DFT results

intermetallic Co₇Cu in Imm2, No. 44
functional: DFT-r2SCAN
density of electronic states g(E) within roughly 0.2 eV on either side of the Fermi level: 0.635 states/eV per atom
degree of spin polarisation around E_F: -59.11 %
max. atomic spin moment m_s: 1.918 μ_B

Gd₃S₂F₄ in I4/mmm, No. 139, under uniaxial strain of +3% in the [001] direction
functional: DFT-HSE06
average volume per atom: 17.0 Å³/atom